With PBEsol on HSE06 geometries, we obtain for the Al–Mo complex (AlIn–MoIn) in bixbyite In₂O₃ in Ia3̄, cubic (charge +1, spin 1, on the In site with 6 O at a mean 2.18 Å and the In site with 6 O at a mean 2.19 Å, about C1 symmetry, nucleus: Mo with 6 O at 2.01 to 2.17 Å, part of the defect and with the most spin) (remark: not checked against measurements; not a gapped ground state in this method) a quadrupole coupling constant e²qQ/h of ⁹⁵Mo of 6.20 MHz.
With r2SCAN+rVV10, we obtain for the band of the symmetric Ir-Si stretch of SiH2 bonded to three Ir (mixed with the rock of SiH2 bonded to three Ir; bend of IrH bonded to 9 Ir and Si; one mode per cell) at the reacting site before the step SiH3* → SiH2* + H* (earlier: SiH4 dissociates at its bond to H) on clean (111) surface of iridium (1.0 nm² surface cell) (remark: one H had left the Si atom beforehand, which the equation doesn't show) a mean bond distance of the stretching bonds of 2.335 Å, a Cartesian IFC between the bonded atoms in the bond direction of 9.1 eV/Å² and a participation of the named motion in the band of 36 %.
Calculations on Pd_4 on O-terminated TiN(111), O filling every site of the next N layer (unreacted with the surface) with DFT-PBEsol (remark: the same calculation in r2SCAN+rVV10 missed its lab check; an idealized termination) yield an energy change on going from the flat-lying to the heaped or upright form of -1.06 eV.
With HSE06 on r2SCAN geometries, we obtain for one additional Co atom in normal-density a-SiO₂ (bond-switching model) (in charge state +1, E_F = (E_VBM + E_CBM)/2, averaged over the most favourable site per cell) (remark: not checked against measurements; the glass is a bond-switching model) an incorporation energy relative to an isolated Co atom of -1.86 eV.
Calculations on aqueous-phase rupture of the Zr–N linkage in ZrF₃-NH₂, a molecular model of surface-oxidised zirconium nitride, by H₂O₂ whose O–O bond stays unbroken (3 additional explicit water molecules, 1 M etchant, pathway in which the metal first binds the incoming group) with r2SCAN-D4/SMD//B3LYP-D4 (remark: this method missed its lab check; the metal has fewer neighbors than in many solids, so may react far more easily than its film; the metal may hold too few waters; ωB97M-V's barriers on metals are below measured ones) yield a Δ‡G at 25 °C (greatest increase from the reactants or any preceding local minimum) of 51.6 kJ mol⁻¹ and a log10(k_Eyring/s⁻¹) per bond at 25 °C with 1 mol/L etchant of 3.8.
With DFT-PBEsol, we obtain for B on As's site in zinc-blende AlAs in F-43m (neutral, 2 unpaired electrons) (remark: its small supercell probably lowers the symmetry; rough, as its electronic state depends on the k-points; sensitive to a small gap between the defect's levels) an on-site force constant of B along the softest direction of 9.4 eV/Å², an on-site force constant of B along the intermediate principal axis of 9.4 eV/Å² and an on-site IFC of B (stiffest axis) of 12.9 eV/Å².
With rev-vdW-DF2, we obtain for the CH₃Br–TiSi₂(131) adsorption system (Strukturbericht C54 substrate, Si/Ti termination, Miller indices in the a < b < c setting) (remark: this method missed its lab check) a chemisorption or physisorption energy (negative if bound) of -0.99 eV and an E_f [CH₄(g)/HBr(g)/H₂(g) reference] of -0.23 eV.
Calculations on the Ca–H complex (Ca_Hf–Hᵢ) in baddeleyite-type HfO₂ (N↑ − N↓ equivalent to 1 μB at q = +2 and 0 μB at q = +1) with DFT-HSE06 (remark: the same atoms are lower as another defect; the host also self-traps holes; from an extrapolated curve; such barriers missed their lab check, and real ones can be far lower) yield a ΔE_b for hole capture, q = +1 (classical, from potential energy curves along the configuration coordinate) of 0.16 eV and a hole capture barrier from Marcus theory (initial charge state +1) of 0.17 eV.